Within DFT-r2SCAN, a Ga atom (bonded to 4 O; 3.93 Å from the defect) at an O vacancy holding one H (charge +1; as H on metal; the missing O was bonded to 1 In and 2 Zn; nearest metals Zn at 1.5 Å, Zn at 1.6 Å, In at 2.5 Å, Ga at 2.9 Å and Zn at 3.4 Å) in low-density a-InGaZnO4 (ρ = 5.53 g/cm³) (remark: not checked against measurements; a learned potential made the glass; without the cell's charged background, about 0.2 eV higher per unit of positive charge; with the core hole its sign may differ) is found to have an initial-state Ga 1s binding-energy shift (relative to its element's mean in the defect-free film) of -0.46 eV and an initial-state Ga 1s binding-energy shift (relative to the same atom without the defect) of -0.31 eV.